Q: What does DFT (r2SCAN) give for tetragonal PtCo4Fe5 (space group P4/mmm, no. 123)?
A: The net moment is 2.27 μB/atom.

Q: What does SevenNet-0 (machine-learned potential) give for rhombohedral Sc4InN5 (space group R3m, no. 160) (remark: without LO-TO splitting)?
A: The top optical phonon is 626 cm-1.

Task: estimate the WC result for SrAgSF (space group P4/nmm) (-2.4% uniaxial strain along [001]).
Answer: theoretical smallest direct gap 1.208 eV

Q: What does SevenNet-0 (machine-learned potential) give for HfZr2TiSi8 (space group Cm) (remark: without LO-TO splitting)?
A: The top optical phonon is 396 cm-1.